RhCo₆Pd intermetallic [P6̄m2] by DFT-LDA => mean density of states in a window of roughly ±0.2 eV centred on EF 0.807 states/eV per atom, spin polarization P close to the Fermi level -35.26 %, largest atomic spin magnetic moment 1.743 μ_B
Mn3Fe2Pd [P3m1], on the lattice of Mn3Fe2Ni by DFT (PBEsol) => mean density of states in a window of roughly ±0.2 eV centred on EF 1.228 states/eV per atom, spin polarization P close to the Fermi level -11.51 %, shear modulus (VRH average) 169.0 GPa, Young's modulus E in the Hill approximation 439.1 GPa, elastic constant C11 689.4 GPa, elastic constant C12 273.6 GPa
Mo₂Ru₃IrCo₂ intermetallic [Pmm2], with the lattice vectors of Ta₂Ru₃IrCo₂ by DFT (PBEsol) => mean density of states in a window of roughly ±0.2 eV centred on EF 0.834 states/eV per atom
TiRh2Al5 [Cm], +0.8% uniaxial strain along [001] by r2SCAN+D3(BJ) => mean density of states in a window of roughly ±0.2 eV centred on EF 0.476 states/eV per atom, E_strained − E_unstrained 0.517 meV/atom, uniaxial tensile stress (negative in compression) 1.372 GPa
Pt₂ZnPb₂ intermetallic [P3̄m1] by rev-vdW-DF2 => mean density of states in a window of roughly ±0.2 eV centred on EF 0.435 states/eV per atom
Mn₂Ir₄TlAl intermetallic [P4/mmm] by DFT (PBEsol) (remark: not the ground state) => mean density of states in a window of roughly ±0.2 eV centred on EF 0.577 states/eV per atom, spin polarization P close to the Fermi level 36.14 %, largest atomic spin magnetic moment 3.572 μ_B, orbital magnetic moment of the most magnetic element 0.076 μ_B, shear modulus (VRH average) 96.76 GPa, Young's modulus E in the Hill approximation 253.8 GPa
strontium platinum silicide Sr₂Pt₄Si₃ [I4̄m2] by DFT-LDA => mean density of states in a window of roughly ±0.2 eV centred on EF 0.548 states/eV per atom
iron platinum nickel silicide FePtNiSi₃ [Pmm2] by DFT (PBEsol) => mean density of states in a window of roughly ±0.2 eV centred on EF 0.656 states/eV per atom
CdHgBeTe3 [I4mm], at 1 GPa by hybrid DFT (HSE06) => mean density of states in a window of roughly ±0.2 eV centred on EF 0.296 states/eV per atom
Ti5WPt4 [P4/mmm] by DFT-LDA => mean density of states in a window of roughly ±0.2 eV centred on EF 1.080 states/eV per atom
Ti₄InGeN₂ [P6̄m2] by v2-sregTM => mean density of states in a window of roughly ±0.2 eV centred on EF 0.543 states/eV per atom
Au₃SiTe₄ [I4̄2m] by PBEsol+D3(BJ) => mean density of states in a window of roughly ±0.2 eV centred on EF 0.479 states/eV per atom
NbAlMo₆ intermetallic [P4/mmm], under biaxial strain of +4.5% in the (001) plane by hybrid DFT (HSE06) => mean density of states in a window of roughly ±0.2 eV centred on EF 0.824 states/eV per atom
strontium yttrium iron oxide SrYFe₂O₅ [P4/mmm] by DFT (PBEsol) => mean density of states in a window of roughly ±0.2 eV centred on EF 0.417 states/eV per atom, spin polarization P close to the Fermi level -36.40 %, shear modulus (VRH average) 76.67 GPa, Young's modulus E in the Hill approximation 193.1 GPa, elastic constant C11 289.1 GPa, elastic constant C12 134.6 GPa
AuAg₂In₂ intermetallic [I4mm] by hybrid DFT (HSE06) (remark: doubtful: the k-mesh, or the interpolation on it, may be too coarse) => mean density of states in a window of roughly ±0.2 eV centred on EF 0.295 states/eV per atom
zirconium niobium tungsten nitride ZrNb₃WN₅ [Imm2] by WC => mean density of states in a window of roughly ±0.2 eV centred on EF 0.320 states/eV per atom
Sc₅PSe₄ [I4/m], ε_[100] = +0.8%, uniaxial by r2SCAN-L => mean density of states in a window of roughly ±0.2 eV centred on EF 0.508 states/eV per atom
tantalum zinc nitride Ta₃ZnN [Cmcm], under an applied pressure of 6 GPa by TM => mean density of states in a window of roughly ±0.2 eV centred on EF 0.364 states/eV per atom
magnesium lanthanum nickel antimonide MgLaNi₂Sb₂ [P3̄m1], with the lattice vectors of MgLaNi₂As₂ by mBEEF => mean density of states in a window of roughly ±0.2 eV centred on EF 0.426 states/eV per atom
Mn8Zn [I4/mmm] by DFT (r2SCAN) (remark: doubtful) => mean density of states in a window of roughly ±0.2 eV centred on EF 0.838 states/eV per atom, spin polarization P close to the Fermi level 11.33 %, largest atomic spin magnetic moment 2.716 μ_B
YCu3P2 [P-3m1] by DFT (PBEsol) => mean density of states in a window of roughly ±0.2 eV centred on EF 0.087 states/eV per atom
HfZrNi₂Au intermetallic [Cmmm], biaxially strained by +2% in the (001) plane, cell otherwise fixed by DFT-LDA (remark: doubtful) => mean density of states in a window of roughly ±0.2 eV centred on EF 0.638 states/eV per atom
niobium selenide Nb₅Se₄ [I4/m], ε_[100] = +1.5%, uniaxial by hybrid DFT (HSE06) => mean density of states in a window of roughly ±0.2 eV centred on EF 0.389 states/eV per atom
Zr2Ti2C3 [C2/m], +1.5% shear strain between [001] and [010] by DFT (r2SCAN) => mean density of states in a window of roughly ±0.2 eV centred on EF 0.387 states/eV per atom, E_strained − E_unstrained 1.433 meV/atom, stress in shear 2.279 GPa